Q: What does RPBE//rev-vdW-DF2 give for SiCl3I adsorbed on Ni-terminated δ-Ni2Si(100) (axes b < a < c) (remark: the same calculation in rev-vdW-DF2 missed its lab check)?
A: The adsorption energy (negative if bound) is -0.21 eV and the formation energy (against HCl(g), SiH4(g), HI(g) and H2(g)) is -2.82 eV.

Task: estimate the rev-vdW-DF2 result for BHCl2 adsorbed on Ru(0001) (remark: this method missed its lab check).
Answer: adsorption energy (negative if bound) -2.15 eV and formation energy (against HCl(g), BH3(g) and H2(g)) -3.93 eV

Task: estimate the r2SCAN+rVV10 result for BF3 on amorphous Al2O3 with fluorine at 7.2 per nm² (0.90 intact molecules per nm²) (remark: not checked against measurements; one small patch, and a learned potential made the glass; the surface is metastable, as it has a lower form; a bond of the surface opens).
Answer: adsorption energy (negative if bound) -1.46 eV

Q: What does ωB97M-V//r2SCAN+rVV10 give for Mo(C6H6)2 on dimer-reconstructed diamond(100) (2×1) with a single H on each dimer atom (0.99 intact molecules per nm²) (remark: not checked against measurements)?
A: The adsorption energy (negative if bound) is -0.63 eV.